RPBE-D3//r²SCAN+rVV10 predicts that acetic acid adsorbed on amorphous HfO2 with 6.7 F per nm² (coverage 0.84 per nm², reacted: split into C2H3O2 (on Hf) and H (on O), 1 O-H bond opened) (remark: not checked against measurements; one small patch, and a learned potential made the glass; the surface is metastable, as it has a lower form; other products may be lower) has an energy change on reactive adsorption of the gas-phase molecule (negative if exothermic) of -1.23 eV.
rev-vdW-DF2//r²SCAN+rVV10 predicts that C$_2$H$_2$ on the 2×1 reconstructed Si(100) surface terminated by one Cl per dimer atom (coverage 0.85 per nm², reacted: C2H2Cl (with Cl from the surface, on Si)) (remark: not checked against measurements; other products may be lower) has an energy change on reactive adsorption of the gas-phase molecule (negative if exothermic) of -0.87 eV.